Computed values

- As at the Σ7 symmetric tilt grain boundary of bcc Mo with boundary plane (321) and tilt axis [-111], one solute atom per 0.93 nm²: DFT-r2SCAN (remark: this method missed its lab check) segregation energy at the most stable site, relative to a substitutional site in bulk Mo (negative = favorable segregation) -1.27 eV